First-principles data

hybrid DFT (HSE06) run on AgCsAsCl₆ (C2), uniaxially strained by -0.5% along [001] finished: theoretical band gap = 0.00 eV